Simulation summary

rhodium silicide (P2₁3, cubic), at the lattice parameters of CoSi
functional: LAK
density of states within about 0.2 eV of the Fermi energy: 0.084 states/eV per atom

PdAuSn4 (P4/mmm)
functional: mBEEF
density of states within about 0.2 eV of the Fermi energy: 0.378 states/eV per atom

SnGe (P63mc), -0.5% uniaxial strain along [0001]
functional: LDA
density of states within about 0.2 eV of the Fermi energy: 0.045 states/eV per atom

Ba2MnZn2As2O2 (I4/mmm), +0.5% biaxial strain in the (001) plane
functional: PBEsol
density of states within about 0.2 eV of the Fermi energy: 0.329 states/eV per atom
spin polarisation in the vicinity of the Fermi level: -72.63 %
largest local magnetic moment (spin contribution): 3.882 μB
total energy per atom referenced to zero strain: 0.019 meV per atom
mean in-plane normal stress in the tension-positive convention: 0.311 GPa

vanadium carbide (Cmcm, orthorhombic), at the lattice parameters of VB
functional: WC
density of states within about 0.2 eV of the Fermi energy: 0.770 states/eV per atom
mean magnitude of the group velocity on the Fermi surface: 3.675 10⁵ m/s

SrCaLa₄In₂N₂ (I4/mmm, tetragonal), ε_[110] = +3.6%, uniaxial
functional: r2SCAN
density of states within about 0.2 eV of the Fermi energy: 0.367 states/eV per atom
total energy per atom referenced to zero strain: 10.20 meV per atom
uniaxial stress (tension positive): 3.305 GPa

ZrAu₂ (I4/mmm, tetragonal), at the lattice parameters of NbAu₂
functional: HSE06
density of states within about 0.2 eV of the Fermi energy: 0.598 states/eV per atom
mean magnitude of the group velocity on the Fermi surface: 7.256 10⁵ m/s

KPt₂As₂ (I4/mmm, tetragonal)
functional: PBEsol
density of states within about 0.2 eV of the Fermi energy: 0.488 states/eV per atom
direction-averaged Drude plasma frequency: 5.020 eV
bare in-plane plasma frequency ω_p,ab: 6.027 eV
free-carrier plasma energy in the c direction: 1.713 eV
orientationally averaged ρλ figure of merit: 13.23 10⁻¹⁶ Ω m²
bulk resistivity × MFP, basal plane: 9.192 10⁻¹⁶ Ω m²

rock-salt ScSe (Fm-3m), -1% biaxial strain in the (001) plane
functional: WC
density of states within about 0.2 eV of the Fermi energy: 0.613 states/eV per atom
mean magnitude of the group velocity on the Fermi surface: 6.473 10⁵ m/s

ScMoCr₄ (F-43m, cubic)
functional: HSE06
density of states within about 0.2 eV of the Fermi energy: 0.424 states/eV per atom

2H-TaSe2 (P63/mmc), +3.38% shear strain between [1-100] and [0001]
functional: HSE06+D3(BJ)
density of states within about 0.2 eV of the Fermi energy: 0.645 states/eV per atom
total energy per atom referenced to zero strain: 0.976 meV per atom
shear stress: 0.431 GPa

VCrB2 (Amm2)
functional: LDA
density of states within about 0.2 eV of the Fermi energy: 0.561 states/eV per atom
mean magnitude of the group velocity on the Fermi surface: 3.462 10⁵ m/s

indium(I) sulfide (Cmcm, orthorhombic), biaxially strained by -4.5% in the (001) plane, cell otherwise fixed
functional: PBEsol
density of states within about 0.2 eV of the Fermi energy: 0.244 states/eV per atom
total energy per atom referenced to zero strain: 48.88 meV per atom
mean in-plane normal stress in the tension-positive convention: -8.384 GPa

FeNi₂Cu (P4/mmm, tetragonal), at the lattice parameters of FePd₂Cu
functional: PBEsol
density of states within about 0.2 eV of the Fermi energy: 0.948 states/eV per atom
mean magnitude of the group velocity on the Fermi surface: 3.282 10⁵ m/s
spin polarisation in the vicinity of the Fermi level: -60.74 %
largest local magnetic moment (spin contribution): 2.901 μB

epsilon-tetramanganese nitride
functional: PBEsol
density of states within about 0.2 eV of the Fermi energy: 0.957 states/eV per atom
spin polarisation in the vicinity of the Fermi level: 60.20 %
largest local magnetic moment (spin contribution): 3.065 μB
expt.: ordered moment = 3.9 μB (for Mn, corner site, neutron diffraction)

ScHf2N2 (Immm), on the lattice of ScTi2N2
functional: HSE06
density of states within about 0.2 eV of the Fermi energy: 0.410 states/eV per atom

Sr2Ga3Ge (Pmm2), on the lattice of Sr2Al3Ge
functional: r2SCAN+D3(BJ)
density of states within about 0.2 eV of the Fermi energy: 0.280 states/eV per atom

TaMo₄ (I4/m, tetragonal), (001)-plane biaxial strain: +3.6%
functional: HSE06
density of states within about 0.2 eV of the Fermi energy: 0.413 states/eV per atom
total energy per atom referenced to zero strain: 67.17 meV per atom
mean in-plane normal stress in the tension-positive convention: 17.56 GPa

V₂AsC MAX phase
functional: PBEsol
density of states within about 0.2 eV of the Fermi energy: 0.591 states/eV per atom

HfNi₄Au (F-43m, cubic)
functional: vdW-DF-C09
density of states within about 0.2 eV of the Fermi energy: 0.635 states/eV per atom

TaNb₂HfN₄ (Pmm2, orthorhombic), at the lattice parameters of TaNb₂VN₄
functional: HSE06
density of states within about 0.2 eV of the Fermi energy: 0.291 states/eV per atom

CaRhAl (P-62m, hexagonal)
functional: HSE06
density of states within about 0.2 eV of the Fermi energy: 0.400 states/eV per atom

Sc₃Ru₂Cu (Cmmm, orthorhombic)
functional: rev-vdW-DF2
density of states within about 0.2 eV of the Fermi energy: 0.454 states/eV per atom

CaLaAg₄ (Imm2, orthorhombic)
functional: PBEsol
density of states within about 0.2 eV of the Fermi energy: 0.592 states/eV per atom
G_H: 18.36 GPa
Hill-averaged Young's modulus: 50.34 GPa
Poisson's ratio (Voigt–Reuss–Hill average): 0.371
longitudinal sound velocity v_l (polycrystalline): 3.480 km/s
polycrystalline shear wave velocity: 1.577 km/s